First-principles data

## amorphous InGaZnO4 (cooled at 3 K/ps), Ga atom (bonded to 4 O at 1.79 to 1.89 Å), defect-free, quenched sample 5
HSE06 on r²SCAN geometries results
remark: such values missed their lab check; a learned potential made the glass
quadrupole coupling C_Q of ⁷¹Ga: -21.2 MHz

## α-quartz SiO2(0001) with 9.7 geminal silanols per nm², ordered monolayer of the silanetriol C12H28O3Si (O-H* + R-Si(OH)3 → O-Si(OH)2R* + H2O, R = dodecyl), 3.25 molecules per nm², 2 per cell
r²SCAN+rVV10 on rev-vdW-DF2 geometries results
remark: this kind of calculation missed its lab check; such changes were mostly too negative; the silanes aren't cross-linked
change in work function on coating (the step in the vacuum level, with no band bending): 0.33 eV

## hydroxyl-covered monoclinic HfO₂(-111) with OH densities of 2.3 nm⁻² (terminal) and 2.3 nm⁻² (bridging), O atom (bonded to H and C, and to Hf of the surface; donating an H bond to O) of intact adsorbed iPrOH, adsorbed at an areal density of 0.76/nm²
PBEsol ΔSCF on r²SCAN+rVV10 geometries results
remark: not checked against measurements
core-level O 1s binding-energy shift (relative to O bonded to H and C in gaseous iPrOH): -0.93 eV

## Ni in place of one Mo atom 2.1 Å below the Mo(110) surface
RPBE on rescaled rev-vdW-DF2 geometries results
remark: the same calculation in rev-vdW-DF2 missed its lab check on pure metals
substitution energy (Ni taken from ferromagnetic solid Ni, Mo returned to solid Mo): 0.77 eV
segregation energy (from the like site 4.4 Å deep, negative if this site is favored): -0.05 eV